Calculated properties

clean (001) facet of m-HfO2, etch step CF4(g) → CF3 (on 1 Hf and 1 O) + F (on 2 Hf) (CF4 breaking its C-F bond), cell area 1.06 nm² by transition-state theory on rev-vdW-DF2//r2SCAN+rVV10 (remark: not checked against measurements; the surface is metastable, as it has a lower form) → log10 of the rate per vacant site in s⁻¹ for barrier crossing from the gas phase, 1 Torr and 25 °C -19.4, log10 of the rate per vacant site in s⁻¹ for barrier crossing from the gas phase, 1 Torr and 250 °C -10.2, log10 of the rate per vacant site in s⁻¹ for barrier crossing from the gas phase, 1 Torr and 600 °C -5.1, log10 k (k in s⁻¹) at 25 °C, starting from the adsorbed state -11.7, log10 k (k in s⁻¹) at 250 °C, starting from the adsorbed state -1.5
OH-terminated a-WO3 (4.1 OH/nm²) as a model for tungsten native oxide, reaction Hf(NMe2)4 → Hf(NMe2)3* + NMe2* (Hf(NMe2)4 = tetrakis(dimethylamido)hafnium), supercell area of 1.46 nm² by rev-vdW-DF2//r2SCAN+rVV10 (remark: r2SCAN+rVV10 missed its lab check on barriers; a lower path may exist; one patch of a glass that a learned potential made) → activation barrier relative to the adsorbed state 0.23 eV, TS energy relative to separated reactants -1.41 eV
reaction ReOCl⁺(g) → ReCl(g) + O⁺(g) by ωB97M-V//ωB97X-D3(BJ) (remark: not checked against measurements; a ground state's spin is unsure) → dissociation energy at 0 K 11.08 eV
Ru in P6_3/mmc, #194, shear plane (10-10), shear direction [0001], remaining stresses zero by r2SCAN → shear stress (true) at 1.4% applied shear strain 2.78 GPa, shear stress (true) at 3.5% applied shear strain 6.87 GPa, shear stress (true) at 7% applied shear strain 13.1 GPa, shear stress (true) at 10.5% applied shear strain 17.4 GPa, shear stress (true) at 12.2% applied shear strain 18.6 GPa, shear stress (true) at 14% applied shear strain 19.1 GPa
RuO3 adsorbed on the Al-terminated RuAl(100) surface pre-covered by 16.7 O nm⁻², A = 1.07 nm² by RPBE//rev-vdW-DF2 (remark: the same calculation in rev-vdW-DF2 missed its lab check on clean surfaces; the surface itself rearranges; the layer rearranges into a lower form than its reference; an adsorbed state may be short-lived; the layer has a lower arrangement that the search missed) → adsorbate binding energy (negative = attractive) -1.10 eV, change in E_ads with respect to the pristine surface (positive = less strongly bound) 4.22 eV
amorphous Si36N22C28H54 (SiCN:H, [H] = 39 at.%), reaction Si-H + H2 → Si-H + H2 of one molecule with one Si-H bond, local environment of one typical 1.48 Å bond: 1 H, 1 N and 2 C around the attacked Si, 1 Si on the leaving H by PBE0-D3(BJ) on r2SCAN+rVV10 geometries (remark: not checked against measurements; the glass is a bond-switching model) → ΔE(free molecule + empty glass → pre-reaction complex) -0.16 eV
La2O3(0001) (hexagonal, hydroxylated, 10.0 OH/nm²), aniline adsorbed, supercell area of 1.20 nm² by rev-vdW-DF2//r2SCAN+rVV10 (remark: not checked against measurements; includes a rearrangement of the surface; the slab has a lower form; the surface has many forms, and lower ones may exist) → adsorption energy for molecular (undissociated) adsorption, negative if favorable -0.91 eV
Si(100)-(2×1) with the dangling bond of every dimer atom saturated by one H, Hf atom (in Br3Hf; bonded to 3 Br, and to Si of the surface) of the adsorbed product of the step Si-H* + HfBr4 → Si-HfBr3* + HBr, 0.85 nm⁻² coverage by HSE06 ΔSCF on r2SCAN+rVV10 geometries (remark: not checked against measurements; the product may have lower forms; less sure, as electrons probably drifted into a level that the hole pulls down; less sure for a transition metal in a compound) → hafnium 4f7/2 core-electron binding energy shift (ΔCEBE) from Hf bonded to 4 Br in gaseous HfBr4 -2.30 eV